First-principles data

Within transition-state theory on optB88-vdW//r2SCAN+rVV10, tricarbonyl(trimethylenemethane)ruthenium adsorbed on a full inhibitor layer of aniline (bound by aniline → C6H6N* + ½ H2; 3.9 per nm²) on Mo(110) with a (2×1) overlayer of 0.5 ML O in threefold hollow sites (1.82 nm² supercell, gas pressure 10 Pa) (remark: not checked against measurements; with estimated vibrations) is found to have a log10 θeq of the intact molecule at 250 °C, neglecting reactions of -8.9. Within transition-state theory on ωB97M-V//r2SCAN+rVV10, MoOCl4 adsorbed on amorphous HfO2 with 6.7 OH per nm² (1.19 nm² cell, gas at 10 Pa) (remark: not checked against measurements; includes a rearrangement of the surface; one patch of a glass that a learned potential made) is found to have a log10 θeq of the intact molecule at 250 °C, neglecting reactions of 0.0. Within r2SCAN+rVV10, the reaction Hf(NMe2)4 → Hf(NMe2)3* + NMe2* (Hf(NMe2)4 = tetrakis(dimethylamido)hafnium) at a full inhibitor layer of phenylphosphonic acid (bound by PhPO3H2 → PC6H6O3* + ½ H2; 2.0 per nm²) on bare W(110) (1.48 nm² cell) (remark: not checked against measurements; from a constrained structure, not a true saddle) is found to have an apparent barrier (transition state vs. separated reactants) of 1.15 eV, an activation barrier from the adsorbed state of 2.17 eV and an inhibitor-induced shift in transition-state energy (inhibited minus uninhibited surface, each at its best site) of 4.73 eV. The reaction [C3H7O]* + MoO2Cl2 → Cl* + [C3H7O]MoO2Cl at a full inhibitor layer of isopropanol (bound by iPrOH → C3H7O* + ½ H2; 5.0 per nm²), less one molecule per cell, on clean TiN(100) (supercell area of 1.78 nm²) was studied in optB88-vdW//r2SCAN+rVV10 (remark: not checked against measurements), where its apparent barrier (transition state vs. separated reactants) equals -1.06 eV, its activation barrier from the adsorbed state equals 0.53 eV and its ΔEr for non-interacting reactants going to non-interacting products equals -0.06 eV. Bis(cyclopentadienyl)dimethylhafnium adsorbed on a full inhibitor layer of acetylacetone (enol) (bound by Hacac → C5H7O2* + ½ H2; 2.7 per nm²) on clean Cu(111) (1.48 nm² supercell, gas pressure 10 Pa) was studied in transition-state theory on rev-vdW-DF2//r2SCAN+rVV10 (remark: not checked against measurements; with estimated vibrations), where its log10 θeq of the intact molecule at 250 °C, neglecting reactions equals -9.1. Within transition-state theory on ωB97M-V//r2SCAN+rVV10, the reaction [C8H17O3P]H* + Ru(EtCp)2 → [C8H17O3P]Ru(EtCp)* + EtCpH (Ru(EtCp)2 = bis(ethylcyclopentadienyl)ruthenium) at a full inhibitor layer of octylphosphonic acid (bound by OctPO3H2 + NH2* → PC8H18O3* + NH3; 4.3 per nm²) on a-Si₃N₄ with an areal density of 4.3 per nm² for NH₂ and 4.3 per nm² for NH (1.16 nm² supercell, gas pressure 10 Pa) (remark: not checked against measurements; from a constrained structure, not a true saddle; its edge-sharing tetrahedra may be unusually reactive; one patch of a glass that a learned potential made; the slab has a lower form; with estimated vibrations) is found to have an Arrhenius activation energy of the reaction from the adsorbed state at 250 °C of 7.49 eV, a log10 of the first-order rate constant for reaction of the adsorbed species, in s⁻¹, at 250 °C of -59.2 and a lg of the reactive collision probability at the surface at 250 °C of -71.5. Within transition-state theory on rev-vdW-DF2//r2SCAN+rVV10, the reaction [C4H9S]* + SiH(NMe2)3 → NMe2* + [C4H9S]SiH(NMe2)2 (SiH(NMe2)3 = tris(dimethylamino)silane) at a full inhibitor layer of butanethiol (bound by BuSH → C4H9S* + ½ H2; 5.7 per nm²), less one molecule per cell, on clean Ru(0001) (1.57 nm² supercell, gas pressure 10 Pa) (remark: not checked against measurements; from a constrained structure, not a true saddle; with estimated vibrations) is found to have a log10 of the first-order rate constant for reaction of the adsorbed species, in s⁻¹, at 250 °C of -35.0. The reaction O-H* + Ru(acac)2(CO)2 → O-Ru(acac)(CO)2* + Hacac (Ru(acac)2(CO)2 = bis(acetylacetonato)dicarbonylruthenium) at a full inhibitor layer of bis(dimethylamino)dimethylsilane (bound by SiMe2(NMe2)2 + H* → SiC4H12N* + C2H7N; 2.1 per nm²) on a-SiO₂ (4.1 OH/nm²) (1.45 nm² supercell, gas pressure 10 Pa) was studied in transition-state theory on HSE06-D3(BJ)//r2SCAN+rVV10 (remark: not checked against measurements; from a constrained structure, not a true saddle; one patch of a glass that a learned potential made; the slab has a lower form; the top may be a constrained point on the way into the layer; with estimated vibrations), where its Arrhenius activation energy of the reaction from the adsorbed state at 250 °C equals 2.13 eV, its log10 of the first-order rate constant for reaction of the adsorbed species, in s⁻¹, at 250 °C equals -9.8, its log10(k_rev/s⁻¹) at 250 °C equals 5.9 and its lg of the reactive collision probability at the surface at 250 °C equals -21.4. (1-ethyl-1,4-cyclohexadiene)(ethylbenzene)ruthenium adsorbed on bare amorphous Al2O3 (1.11 nm² cell) was studied in r2SCAN+rVV10 (remark: crowded by its periodic images; includes a rearrangement of the surface; one patch of a glass that a learned potential made), where its dipole moment change per cell upon adsorption (positive end outward = positive) equals 1.41 e Å, its ΔZPE for adsorption equals 0.08 eV and its adsorption entropy ΔS_ads at 250 °C and 1 bar, harmonic approximation equals -211 J/(mol K). The reaction C6H11O* + H2 → C6H12O + H* at a full inhibitor layer of 3-hexyne (bound by hexyne + H* → C6H11*; 2.8 per nm²) on native oxide of Co metal (wurtzite CoO(0001) model, 5.7 bridging OH groups per nm²) (1.40 nm² supercell, gas pressure 10 Pa) was studied in transition-state theory on r2SCAN+rVV10 (remark: this method missed its lab check on layers' densities and losses), where its lg of the reactive collision probability at the surface at 250 °C equals -14.6.